First-principles data

- TiN(111)/orthorhombic Hf₀.₅Zr₀.₅O₂/TiN(111) stack with 5.6 additional O atoms per nm², added Si atom (bonded to 2 O at 1.66 to 1.78 Å and 2 Ti at 2.50 to 2.54 Å; 2.0 Å into the orthorhombic Hf0.5Zr0.5O2 from the electrode's outer plane that the polarization points towards) at Si on Hf's site (2.0 Å into the orthorhombic Hf0.5Zr0.5O2 from the electrode's outer plane that the polarization points towards) in a stack: LAK ΔSCF on r2SCAN geometries (remark: atoms' shifts narrowly missed their lab check; one small model of the interface; the oxide has a head-to-head domain wall; includes a wider rearrangement of the stack; atoms move off their sites; the oxide's binding energies are probably too high) Si 2p BE (vs. EF, calibrated to one measured line) 100.18 eV